DFT results

- orthorhombic TlGa₃O₄Cl₄ (Fmm2): SCAN+rVV10 hole effective mass m_h* harmonically averaged over directions 1.858 m_0
- Mg4ZnO5 (C2/m): AM05 hole effective mass m_h* harmonically averaged over directions 1.216 m_0
- rhombohedral HgGa₄P₄S (R3m): LDA hole effective mass m_h* harmonically averaged over directions 0.193 m_0
- rhombohedral PtPbF₆ (R-3): PBEsol hole effective mass m_h* harmonically averaged over directions 2.217 m_0, Hill shear modulus 9.07 GPa, VRH Young's modulus 21.60 GPa, single-crystal elastic constant C11 19.79 GPa, single-crystal elastic constant C12 0.40 GPa
- monoclinic MgPbP₂O₈ (C2/m): MGGAC (remark: doubtful) hole effective mass m_h* harmonically averaged over directions 2.112 m_0
- trigonal K₂AgIrH₆ (P-3m1): rev-vdW-DF2 (remark: doubtful) hole effective mass m_h* harmonically averaged over directions 8.908 m_0
- CuGeNO (Pmc21): PBEsol (remark: doubtful) hole effective mass m_h* harmonically averaged over directions 1.096 m_0
- orthorhombic BeZnCd₂SeTe₃ (Amm2): HISS+SOC hole effective mass m_h* harmonically averaged over directions 0.249 m_0, Hill shear modulus 23.42 GPa, VRH Young's modulus 61.11 GPa, largest normal-mode wavenumber at the simulation cell's Brillouin-zone center 450.4 cm⁻¹, ΔE_mix vs. Amm2 Be₂Cd₂SeTe₃ and Amm2 Zn₂Cd₂SeTe₃ -9.672 meV atom⁻¹, Poisson's ratio (Voigt–Reuss–Hill average) 0.305
- rhombohedral CdAl₄As₄Se (R3m): PBEsol hole effective mass m_h* harmonically averaged over directions 0.255 m_0, Hill shear modulus 33.24 GPa, VRH Young's modulus 85.72 GPa, single-crystal elastic constant C11 117.9 GPa, single-crystal elastic constant C12 43.96 GPa
- ScAgS2 (C2): r2SCAN hole effective mass m_h* harmonically averaged over directions 0.625 m_0
- rhombohedral CsIBr₆ (R-3m): r2SCAN hole effective mass m_h* harmonically averaged over directions 1.567 m_0
- trigonal BaZrSb₂O₈ (P-3m1): PBEsol (remark: doubtful) hole effective mass m_h* harmonically averaged over directions 2.637 m_0